DFT results

Calculations on Hf<sub>4</sub>Nb<sub>2</sub>Ga<sub>3</sub>C<sub>3</sub> (space group C2/c) with r2SCAN yield a 5d-projected electron count per Hf site in the occupied bands of 2.9, an occupied Hf 5d band center relative to the Fermi level of -3.00 eV, a 4d-projected electron count per Nb site in the occupied bands of 4.0, an occupied Nb 4d band center relative to the Fermi level of -2.99 eV, a 4s-projected electron count per Ga site in the occupied bands of 1.2 and an occupied Ga 4s band center relative to the Fermi level of -6.19 eV.

With r2SCAN+rVV10, we obtain for HfZr<sub>2</sub>Se<sub>6</sub> (space group P-31m) a 5d-projected electron count per Hf site in the occupied bands of 2.7, a 4d-projected electron count per Zr site in the occupied bands of 2.7, a 4p-projected electron count per Se site in the occupied bands of 4.5 and a selenium 4p band centre (filled states only, valence band top at zero) of -2.56 eV.

Calculations on Ca6La2Mn7CrO24 (space group P-1) with r2SCAN+U yield a 5d-projected electron count per La site in the occupied bands of 1.2, an occupied La 5d band center relative to the Fermi level of -3.80 eV, a 4f-projected electron count per La site in the occupied bands of 0.2, an occupied La 4f band center relative to the Fermi level of -2.73 eV, a 3d-projected electron count per Mn site in the occupied bands of 4.8 and an occupied Mn 3d band center relative to the Fermi level of -4.77 eV.

With r2SCAN+rVV10, we obtain for Y<sub>3</sub>RuBi (space group P2<sub>1</sub>/m) a 4d-projected electron count per Y site in the occupied bands of 2.0, an occupied Y 4d band center relative to the Fermi level of -1.82 eV, a 4d-projected electron count per Ru site in the occupied bands of 7.5, an occupied Ru 4d band center relative to the Fermi level of -1.99 eV, a 6s-projected electron count per Bi site in the occupied bands of 1.6 and an occupied Bi 6s band center relative to the Fermi level of -11.17 eV.

Calculations on La<sub>12</sub>Ni<sub>6</sub>Te (space group Im-3) with r2SCAN yield a 5d-projected electron count per La site in the occupied bands of 2.3, an occupied La 5d band center relative to the Fermi level of -1.60 eV, a 4f-projected electron count per La site in the occupied bands of 0.2, an occupied La 4f band center relative to the Fermi level of -1.49 eV, a 3d-projected electron count per Ni site in the occupied bands of 8.8 and an occupied Ni 3d band center relative to the Fermi level of -2.14 eV.

Calculations on RhCuAl2 (space group P4/mmm) with r2SCAN yield a 4d-projected electron count per Rh site in the occupied bands of 8.6, an occupied Rh 4d band center relative to the Fermi level of -3.32 eV, a 3d-projected electron count per Cu site in the occupied bands of 9.7, an occupied Cu 3d band center relative to the Fermi level of -3.99 eV, a 3p-projected electron count per Al site in the occupied bands of 2.3 and an occupied Al 3p band center relative to the Fermi level of -4.52 eV.

Calculations on Mg8NiPt2 (space group Immm) with r2SCAN yield a 3d-projected electron count per Ni site in the occupied bands of 9.1, an occupied Ni 3d band center relative to the Fermi level of -1.42 eV, a 5d-projected electron count per Pt site in the occupied bands of 9.5 and an occupied Pt 5d band center relative to the Fermi level of -3.43 eV.

With r2SCAN, we obtain for Ti6SnSb (space group Pm-3) a 5s-projected electron count per Sb site in the occupied bands of 1.5, an occupied Sb 5s band center relative to the Fermi level of -10.70 eV, a 5p-projected electron count per Sb site in the occupied bands of 3.8 and an occupied Sb 5p band center relative to the Fermi level of -4.10 eV.

With r2SCAN, we obtain for YRhPd<sub>2</sub>B (space group P4/mmm) a 4d-projected electron count per Y site in the occupied bands of 1.8, an occupied Y 4d band center relative to the Fermi level of -3.68 eV, a 4d-projected electron count per Rh site in the occupied bands of 8.3, an occupied Rh 4d band center relative to the Fermi level of -3.17 eV, a 4d-projected electron count per Pd site in the occupied bands of 9.2 and an occupied Pd 4d band center relative to the Fermi level of -4.11 eV.

With r2SCAN, we obtain for Ba<sub>3</sub>Pd<sub>3</sub>In<sub>8</sub> (space group Immm) a 5p-projected electron count per Ba site in the occupied bands of 5.9, an occupied Ba 5p band center relative to the Fermi level of -13.76 eV, a 4d-projected electron count per Pd site in the occupied bands of 9.5, an occupied Pd 4d band center relative to the Fermi level of -2.79 eV, a 5s-projected electron count per In site in the occupied bands of 1.2 and an occupied In 5s band center relative to the Fermi level of -5.54 eV.

With r2SCAN+U+rVV10, we obtain for RbVBr5 (space group Imm2) a 4p-projected electron count per Rb site in the occupied bands of 6.0, a rubidium 4p band centre (filled states only, valence band top at zero) of -9.88 eV, a 3d-projected electron count per V site in the occupied bands of 3.5, a vanadium 3d band centre (filled states only, valence band top at zero) of -2.42 eV, a 4p-projected electron count per Br site in the occupied bands of 5.4 and a bromine 4p band centre (filled states only, valence band top at zero) of -1.85 eV.

With r2SCAN+rVV10, we obtain for C<sub>12</sub>H<sub>20</sub>Ge<sub>2</sub>O<sub>2</sub> (space group P2<sub>1</sub>/c) a 4s-projected electron count per Ge site in the occupied bands of 1.0, a germanium 4s band centre (filled states only, valence band top at zero) of -8.33 eV, a 4p-projected electron count per Ge site in the occupied bands of 1.9, a germanium 4p band centre (filled states only, valence band top at zero) of -3.28 eV, a 1s-projected electron count per H site in the occupied bands of 0.7 and a hydrogen 1s band centre (filled states only, valence band top at zero) of -5.49 eV.

With r2SCAN, we obtain for LiY<sub>3</sub>GeS<sub>7</sub> (space group P6<sub>3</sub>) a 4d-projected electron count per Y site in the occupied bands of 1.7, a 4s-projected electron count per Ge site in the occupied bands of 1.2, a germanium 4s band centre (filled states only, valence band top at zero) of -9.94 eV, a 4p-projected electron count per Ge site in the occupied bands of 2.2, a 3p-projected electron count per S site in the occupied bands of 4.7 and a sulfur 3p band centre (filled states only, valence band top at zero) of -2.09 eV.

With r2SCAN, we obtain for La6CoPt2 (space group P21/c) a 5d-projected electron count per La site in the occupied bands of 2.2, an occupied La 5d band center relative to the Fermi level of -1.70 eV, a 4f-projected electron count per La site in the occupied bands of 0.2, an occupied La 4f band center relative to the Fermi level of -1.80 eV, a 3d-projected electron count per Co site in the occupied bands of 7.9 and an occupied Co 3d band center relative to the Fermi level of -1.86 eV.

Calculations on Ge<sub>3</sub>TeSe<sub>2</sub> (space group Cmc2<sub>1</sub>) with r2SCAN+rVV10 yield a 4s-projected electron count per Ge site in the occupied bands of 1.8, a germanium 4s band centre (filled states only, valence band top at zero) of -7.17 eV, a 4p-projected electron count per Ge site in the occupied bands of 2.1, a 5s-projected electron count per Te site in the occupied bands of 1.8, a tellurium 5s band centre (filled states only, valence band top at zero) of -11.23 eV and a 5p-projected electron count per Te site in the occupied bands of 4.1.

With r2SCAN, we obtain for Ba<sub>2</sub>Sr<sub>3</sub>Ag<sub>2</sub> (space group C2/m) a 5p-projected electron count per Ba site in the occupied bands of 6.0, an occupied Ba 5p band center relative to the Fermi level of -14.57 eV, a 4d-projected electron count per Ag site in the occupied bands of 9.9 and an occupied Ag 4d band center relative to the Fermi level of -4.92 eV.